Simulation summary

HISS predicts that interstitial H near the interface of Si3N4 on the polar faces of Al0.25Ga0.75N (5.0 Å into the amorphous Si3N4 from interface 1, the metal face, (0001), of Al0.25Ga0.75N against Si3N4, bonded to 1 N at charge +1, bonded to 1 Si at charge -1) (remark: one site in one model; one charge is only metastable; its depth differs with its charge; the same calculation in HSE06 missed its lab check) has an E(+1/0) − EV, with EV of Al0.25Ga0.75N of 5.45 eV.
r2SCAN+rVV10//rev-vdW-DF2 gives cyclo[C(CH2)CHCHCHCH] adsorbed on Rh(111) (remark: the same calculation in rev-vdW-DF2 missed its lab check on binding energies; the slab's lower magnetic state isn't used) a ΔG_ads (harmonic approximation, 200 °C, 10 Pa) of -2.78 eV, a ΔG_ads (harmonic approximation, 300 °C, 10 Pa) of -2.49 eV and a ΔG_ads (harmonic approximation, 400 °C, 10 Pa) of -2.20 eV.
HSE06 ΔSCF on r2SCAN+rVV10 geometries gives an O atom (in Cl2HHfO; bonded to H and Hf, and to Zr of the surface) of the adsorbed product of the step O-HfCl3* + H2O → O-HfCl2(OH)* + HCl (earlier: HfCl4 binds at O-H and loses Cl as HCl) on hydroxyl-covered monoclinic ZrO2(-111) with a bridging OH density of 4.5 × 10¹⁴ cm⁻² (θ = 0.75 nm⁻²) (remark: its lab check passed, but had no case like this; the product may have lower forms) a BE(O 1s) relative to E_vac of the surface prior to adsorption (single-line experimental calibration) of 535.95 eV and an oxygen 1s core-electron binding energy shift (ΔCEBE) from the same level in the substrate of 1.32 eV.
HISS gives interstitial F in amorphous In-Ga-Zn oxide (In:Ga:Zn = 3:1:1) (at a site where it rests at charge -1 as a fluoride ion, with F bonded to In at 2.23 Å, In at 2.24 Å, Fermi level at the conduction band minimum, against ½F2) (remark: a learned potential made the glass; not checked against measurements; one site in one model) a ΔEf (charge -1) of -3.21 eV.